crystal; space group; method; density of states at the Fermi level [per eV per atom]
Y3Ru4Si12; Cmce; r²SCAN; 0.20
ScZrAs2; I41/amd; r²SCAN; 0.40
V2WMo2; C2/m; r²SCAN; 0.53
Pd3Cu3Al2; Pmmm; r²SCAN; 0.26
SrNiIn2; Cmcm; r²SCAN; 0.56
Y5Pd6In11; Cmmm; r²SCAN; 0.34
Ti4O3N; Pm-3m; r²SCAN; 0.58
Fe3Ge2; P-6m2; r²SCAN; 0.48
ordered Hf0.5Zr0.5Bi2; P2/m; r2SCAN+rVV10; 0.36
Cu3Au-type Pd3Sn; -; r²SCAN; 0.21
HfRu6Ga5; Cmmm; r²SCAN; 0.78
Ca2Zn15In2; R-3m; r²SCAN; 0.24
Sr2CoCuN; P4/mmm; r²SCAN; 0.45
Lu2Mo3Si4; Pnma; r²SCAN; 0.24
La6ZnIn5; Cmmm; r²SCAN; 0.61
Ra2NiSb2; C2/m; r2SCAN+rVV10; 0.66
Y3Pt2Sn4; C2/m; r²SCAN; 0.42
Ba2MgPtO6; Fm-3m; r²SCAN; 0.29
Gd5Sn3; P63/mcm; r²SCAN; 0.29
Ba3ScZr2O9; P-3m1; r²SCAN; 0.36
SnIrS4; C2/m; r2SCAN+rVV10; 0.80
Sc2CoCuC; P4/mmm; r²SCAN; 0.30
Zr2Co; I4/mcm; r²SCAN; 0.85
Nb15Mo; Cmmm; r²SCAN; 1.30